Calculated properties

vdW-DF2 predicts that InSiTe3 [P-31m, #162] (-2.4% uniaxial strain along [1-100]) has a volume per atom of 35.5 Å3/atom.

DFT (PBEsol) predicts that ordered CdPbAs0.5PSb0.5 [C2, #5] has a volume per atom of 29.3 Å3/atom.

vdW-DF3-opt2 predicts that YTaGe [P4/nmm] (remark: doubtful: the average over energy may be far from the value at the Fermi level itself, and can even change the other way) has a density of states N(E) averaged over approximately EF ± 0.2 eV of 0.988 states/eV per atom.

DFT (PBEsol) predicts that AuSnSb2 [Cmmm] (at 1 GPa) has a longest Au bond length in the first coordination shell of 2.930 angstrom and a dilatation ΔV/V of -1.352 %.